{"compound": "cubic Laves phase NaAu2", "system": "same cell size and shape as Au2Pb", "method": "DFT-PBEsol", "⟨dNN⟩ [Å]": 2.973, "mean distance d_avg of the 16 nearest atoms from the Na site [Å]": 3.333}
{"compound": "B2 TiAl", "space_group": "Pm-3m", "system": "on the lattice of TiMo", "method": "DFT-PBEsol", "⟨dNN⟩ [Å]": 2.708, "mean distance d_avg of the 8 nearest atoms from the Al site [Å]": 2.708}
{"compound": "3R-calcium disilicide", "system": "[1-100] axis strained by +2.4%, remaining dimensions unchanged", "method": "DFT-PBEsol", "⟨dNN⟩ [Å]": 2.639, "shortest Si–neighbor distance in the first coordination shell [Å]": 2.421, "longest Si–neighbour distance in the first coordination sphere [Å]": 2.435}
{"compound": "tetragonal yttrium dicarbide", "system": "+1.5% [001]/[100] shear strain", "method": "DFT-PBEsol", "⟨dNN⟩ [Å]": 1.675, "shortest Y–neighbor distance in the first coordination shell [Å]": 2.425, "longest Y–neighbour distance in the first coordination sphere [Å]": 2.653}
{"compound": "purple plague (AuAl2)", "space_group": "Fm-3m", "system": "same cell size and shape as AuGa2", "method": "DFT-PBEsol", "⟨dNN⟩ [Å]": 2.634, "mean distance d_avg of the 4 nearest atoms from the Al site [Å]": 2.634}
{"compound": "zinc-blende gallium(III) antimonide", "system": "[001] axis strained by -3%, remaining dimensions unchanged", "method": "DFT-PBEsol", "⟨dNN⟩ [Å]": 2.619, "shortest Ga–neighbor distance in the first coordination shell [Å]": 2.619, "longest Ga–neighbour distance in the first coordination sphere [Å]": 2.619}
{"compound": "tetragonal RhRu", "space_group": "P4/mmm", "method": "DFT-r2SCAN", "⟨dNN⟩ [Å]": 2.670, "mean interatomic distance between rhodium and its 12 nearest neighbouring atoms [Å]": 2.683, "mean interatomic distance between ruthenium and its 12 nearest neighbouring atoms [Å]": 2.683}
{"compound": "hexagonal MoSiC2", "space_group": "P63mc", "system": "same cell size and shape as ZrSiC2", "method": "DFT-r2SCAN", "⟨dNN⟩ [Å]": 2.025, "mean distance d_avg of the 4 nearest atoms from the Mo site [Å]": 2.110}
{"compound": "rock-salt magnesium sulphide", "system": "[110] axis strained by +3%, remaining dimensions unchanged", "method": "DFT-PBEsol", "⟨dNN⟩ [Å]": 2.590, "shortest S–neighbor distance in the first coordination shell [Å]": 2.590, "longest S–neighbour distance in the first coordination sphere [Å]": 2.629}
{"compound": "cubic boron monophosphide (BP)", "space_group": "F-43m", "system": "same cell size and shape as BAs", "method": "DFT-PBEsol", "⟨dNN⟩ [Å]": 2.069, "mean distance d_avg of the 4 nearest atoms from the P site [Å]": 2.069}
{"compound": "InAlPAs", "space_group": "Pmm2", "system": "-1.5% biaxial strain in the (001) plane, other dimensions held", "method": "DFT-PBEsol", "⟨dNN⟩ [Å]": 2.424, "shortest Al–neighbor distance in the first coordination shell [Å]": 2.373, "longest Al–neighbour distance in the first coordination sphere [Å]": 2.433}
{"compound": "pyrite-type palladium diantimonide", "system": "same cell size and shape as AuSb2", "method": "DFT-PBEsol", "⟨dNN⟩ [Å]": 2.763, "mean distance d_avg of the 6 nearest atoms from the Pd site [Å]": 2.763}
{"compound": "B2NP", "space_group": "P-4m2", "system": "+1% uniaxial strain along [001], other dimensions held", "method": "DFT-r2SCAN", "⟨dNN⟩ [Å]": 1.743, "shortest N–neighbor distance in the first coordination shell [Å]": 1.693, "longest N–neighbour distance in the first coordination sphere [Å]": 1.693}
{"compound": "hexagonal titanium (Ti)", "space_group": "P6/mmm", "system": "biaxially strained by -1.5% in the (0001) plane, cell otherwise fixed", "method": "DFT-PBEsol", "⟨dNN⟩ [Å]": 2.645, "shortest Ti–neighbor distance in the first coordination shell [Å]": 2.567, "longest Ti–neighbour distance in the first coordination sphere [Å]": 2.924}
{"compound": "tetragonal CuCo2Nb", "space_group": "P4/mmm", "system": "same cell size and shape as NbCo2Al", "method": "DFT-PBEsol", "⟨dNN⟩ [Å]": 2.507, "mean distance d_avg of the 8 nearest atoms from the Cu site [Å]": 2.468}
{"compound": "trigonal SrAs2O6", "space_group": "P-31m", "system": "same cell size and shape as SrSb2O6", "method": "DFT-PBEsol", "⟨dNN⟩ [Å]": 2.020, "mean distance d_avg of the 6 nearest atoms from the As site [Å]": 1.940}